Computed values

According to GGA-PBEsol, ZrSnGe2O8 (space group Cmmm) has a calculated energy band gap of 1.8 eV. According to r²SCAN+rVV10, ordered CoGe0.25Si0.75 (space group P2_1) (+2.4% uniaxial strain parallel to [010]) has a DOS near EF (about ±0.4 eV) of 0.483 states/eV per atom. According to HSE06@PBE, the tin hafnium oxide SnHf3O8 (space group P3m1) has a calculated energy band gap of 5.6 eV. At the GGA-PBE level, ordered SrHf0.5Ti0.5O3 (space group P4/m) (ε_biax = -0.75% in the (001) plane) shows a V/N of 13 Å³ per atom. According to PET-MAD-S 1.6 (machine-learned potential), delta-WN (+3% biaxial (0001) strain at constant perpendicular cell length) has an E_strain of 38.49 meV per atom and a ⟨σ∥⟩ (tension positive) of 18.60 GPa. According to r²SCAN+rVV10, intermetallic TiW2 (space group Cmmm) (ε_biax = +1.5% in the (001) plane) has a calculated energy band gap of 0.0 eV. According to rSCAN, a two-dimensional crystal of ordered Sn0.5Ge0.5Bi2Te4 (remark: doubtful) has an E_vac − E_VBM of 5.4 eV. At the PBE0@PBE level, InGa4AlN6 (space group P3m1) shows a calculated energy band gap of 2.8 eV. According to GGA-PBEsol, ordered YSc0.5In0.5N2 (space group C2/m) has a lattice parameter a of 10.92 Å, a b-axis length of 3.346 Å, a unit-cell edge length c of 5.808 Å, a calculated density of 6.251 g/cm^3, an avg. NN distance rNN of 2.318 Å and an angle between the a and c axes of the conventional cell of 99.76 degrees. At the AM05 level, ordered ZnTe0.25S0.25Se0.5 (space group Pm) shows an electron band mass of 0.12 m0. According to GGA-PBEsol, CuCd4As3 (space group P-6m2) has an enthalpy of formation of 0.1 eV per atom. At the GGA-PBEsol level, InGaAlSb3 (space group P3m1) (+1.5% biaxial strain in the (0001) plane) shows a V/N of 32 Å³ per atom. According to PET-MAD-S 1.6 (machine-learned potential), LiNiO6Cl (space group P312) has a V/N of 9 Å³ per atom. According to PW91, Al4Ga3N5As2 (space group R3m) has a DOS near EF (about ±0.4 eV) of 0.160 states/eV per atom. At the GGA-PBEsol level, B2 CoFe (space group Pm-3m) (+2% biaxial strain in the (001) plane) shows a total magnetic moment per atom of 2.3 μ_B/atom. In experiments on unstrained CoFe (Pm-3m), the saturation moment per atom is 2.42 μB (ordered alloy). At the GFN1-xTB (tight binding) level, ordered W0.5Mo0.5S2 (space group P-6m2) (remark: doubtful: it relaxed to a cell whose proportions differ from the given one's by over 8%) shows a V/N of 17 Å³ per atom.